{"formula": "AlN(0001), with NH2 on three in four of the top Al atoms and NH3 on the rest, carrying the product of N-H* + Ru(EtCp)2 → N-Ru(EtCp)* + EtCpH", "case": "reaction Ru(EtCp)* + H2 → RuH* + EtCpH, 1.00 nm² cell", "xc": "rev-vdW-DF2//r2SCAN+rVV10", "remark": "not checked against measurements; a higher saddle may lie on the way; the polar slab has an unscreened field; the precursor's own reaction is doubtful; the reference surface relaxed to a lower form", "ΔE‡ (from the adsorbed state) [eV]": 1.38, "apparent activation energy relative to the separated reactants [eV]": 1.30}
{"formula": "β-gallium sesquioxide", "case": "C replacing O complexed with C replacing O, charge +2, on the O site with 3 Ga at 1.84 to 1.94 Å, atom: C with 1 C at 1.25 Å and 3 Ga at 2.01 to 2.31 Å, part of the defect", "xc": "HSE06 ΔSCF on r2SCAN geometries", "remark": "such values missed their lab check", "C 1s BE shift referenced to the C_i defect with charge +4 [eV]": -7.93}
{"formula": "α-quartz silicon(IV) oxide", "case": "native O interstitial complexed with Ge replacing Si, charge -1, C1 symmetry, atom: the defect's O, with 1 Si, 1 Ge and 1 O as neighbours", "xc": "HSE06 at r2SCAN's lattice", "ω_E (stiffest axis, all other atoms clamped) [cm⁻¹]": 615}
{"formula": "oxidation of the In–As bond in In(OH)₂(H₂O)-AsH₂ (a cluster model of InAs) by aqueous H₂O₂ in the presence of H₃O⁺", "case": "1 mol dm⁻³ preassociated etchant, 3 further water molecules treated explicitly, oxidation in more than one elementary step", "xc": "ωB97M-V/SMD//B3LYP-D4", "remark": "this method missed its lab check; includes the metal's uptake of water; the metal may hold too few waters", "ΔE_el(separated reactants → product complex) [kJ/mol]": -410.8}